According to r2SCAN+rVV10, the reaction Si-Si + HF → Si-F + H-Si of one molecule with one Si-Si bond in SiOₓ (amorphous, x = 1.5, cell formula Si$_{44}$O$_{66}$) (at one 2.33 Å bond picked for a low transition state, with the attacked Si bonded to 2 O and 2 Si, and the leaving Si to 2 O and 2 Si at angles of 101°, 111° and 122° to the bond, with the molecule beside it, before it reacts) (remark: the glass is a bond-switching model) has a Si–Si distance between the attacked center and the leaving atom of 2.34 angstrom, a distance between the attacked Si and the F of the molecule of 3.41 angstrom, an internuclear distance r from the transferred H to the F of the attacking molecule of 0.95 angstrom and a distance between the leaving Si and the transferred H of 2.61 angstrom.

At the r2SCAN+rVV10 level, the reaction Si-Si + HF → Si-F + H-Si of one molecule with one Si-Si bond in a-SiC:H (42 at.% H, Si$_{40}$C$_{44}$H$_{60}$) (at one 2.49 Å bond picked for a low product, with the attacked Si bonded to 1 H, 2 C and 1 Si, and the leaving Si to 3 C and 1 Si at angles of 98°, 107° and 135° to the bond, in the product) (remark: the glass is a bond-switching model) shows a Si–Si distance between the attacked center and the leaving atom of 3.90 angstrom, a distance between the attacked Si and the F of the molecule of 1.63 angstrom, an internuclear distance r from the transferred H to the F of the attacking molecule of 2.25 angstrom and a distance between the leaving Si and the transferred H of 1.46 angstrom.

According to r2SCAN+rVV10, the reaction Si-Si + HF → Si-F + H-Si of one molecule with one Si-Si bond in Si-rich a-SiN:H with 13 at.% H (Si$_{52}$N$_{56}$H$_{16}$ model) (at one 2.44 Å bond picked for a low product, with the attacked Si bonded to 3 N and 1 Si, and the leaving Si to 3 N and 1 Si at angles of 90°, 114° and 119° to the bond, with the molecule beside it, before it reacts) (remark: the glass is a bond-switching model) has a Si–Si distance between the attacked center and the leaving atom of 2.48 angstrom, a distance between the attacked Si and the F of the molecule of 2.75 angstrom, an internuclear distance r from the transferred H to the F of the attacking molecule of 1.09 angstrom and a distance between the leaving Si and the transferred H of 3.53 angstrom.

At the r2SCAN+rVV10 level, the reaction Si-Si + H2 → Si-H + H-Si of one molecule with one Si-Si bond in hydrogenated amorphous Si network (H$_{12}$Si$_{108}$) in which 10% of the atoms are H (at one 2.36 Å bond picked as typical, with the attacked Si bonded to 4 Si, and the leaving Si to 4 Si at angles of 88°, 102° and 111° to the bond, with the molecule beside it, before it reacts) (remark: a learned potential made the glass) shows a Si–Si distance between the attacked center and the leaving atom of 2.37 angstrom, a r(Si_attacked–H_mol) for the molecule's attacking atom of 3.24 angstrom, a H(attacking)–H(transferred) distance of 0.76 angstrom and a distance between the leaving Si and the transferred H of 3.39 angstrom.